DFT results

Crystal & Space group & Case & Method & Remark & Surface energy [J/m2] \\
\hline
TaWSi4 (110) surface & P4/mmm & 11.4 Å film & HSE06 & doubtful: it includes the strain energy of another functional's geometry & 2.57 \\
KMgSbCl6 (11-20) surface & P312 & 10.0 Å film & PBEsol & - & 0.19 \\
Mg6AuBi2 (10-10) surface & P-62m & 19.8 Å film & HSE06 & doubtful: it includes the strain energy of another functional's geometry & 0.46 \\
La6RhCo2 (10-10) surface & P-31m & 12.1 Å film & r²SCAN+rVV10 & - & 1.06 \\
MnFe2Ge & Fm-3m & (110) surface, 4.0 Å film & LDA & doubtful: it includes the strain energy of another functional's geometry & 2.44 \\
Nb5WMn4 (110) surface & P4/mmm & 8.7 Å film & r2SCAN & doubtful: the cells may be in different spin or electronic states, so their differences needn't come from the stated change & 2.27 \\
BaCo2Ga5 (100) surface & Immm & 8.1 Å film & MACE-MPA-0 (machine-learned potential) & - & 0.90 \\
TiMoSi & P-62m & (10-10) surface, 17.8 Å film & PBEsol & - & 2.60 \\
half-Heusler VRuSb (110) surface & - & 10.6 Å film & HISS & doubtful: it includes the strain energy of another functional's geometry & 1.94 \\
La2NiAgZn (010) surface & P2_1/m & 9.0 Å film & HISS+SOC & doubtful: it includes the strain energy of another functional's geometry & 0.97 \\
Ni3Ge (100) surface & I4/mmm & 3.6 Å film & HISS & doubtful: it includes the strain energy of another functional's geometry & 2.02 \\
WMoCr (100) surface & P4/nmm & 6.1 Å film & HSE12s+SOC & doubtful: it includes the strain energy of another functional's geometry & 3.84 \\
Ag7Zn2Ga2 (010) surface & Imm2 & 17.6 Å film & BLYP & doubtful: it includes the strain energy of another functional's geometry & 0.39 \\
Bi2Sb2Te3 (11-20) surface & R-3m & 10.9 Å film & PBEsol+D3(BJ) & doubtful: it includes the strain energy of another functional's geometry & 0.76 \\
Ca2Mg4Zn (0001) surface & R-3m & 22.2 Å film & HSEsol & doubtful: it includes the strain energy of another functional's geometry & 0.66 \\
Au3SnBi3 (0001) surface & R-3 & 11.3 Å film & PBEsol & - & 0.41 \\
Nb4BSi (101) surface & P4/mcc & 3.8 Å film & MACE-MPA-0 (machine-learned potential) & - & 2.41 \\
YNi4ZnSn2 (11-20) surface & R-3m & 8.4 Å film & PBEsol & - & 1.43 \\
Rh4PdAl5 & P4/mmm & (110) surface, 4.2 Å film & HSE06 & doubtful: it includes the strain energy of another functional's geometry & 2.03 \\
AuSn2Sb (11-20) surface & R-3m & 4.2 Å film & PBEsol & - & 0.51 \\
SrAuZn2Sn (100) surface & I4mm & 6.7 Å film & r2SCAN & - & 0.86 \\
Ti2Ta2Zn (001) surface & Fmmm & 11.0 Å film & PET-OMat-S (machine-learned potential) & - & 2.14 \\
Na3Ca2TaO6 (001) surface & Fddd & 9.8 Å film & PBEsol & - & 1.01 \\
Nb2PtGa3 (10-10) surface & P6_3/mmc & 13.4 Å film & PET-MAD-S 1.6 (machine-learned potential) & - & 1.72 \\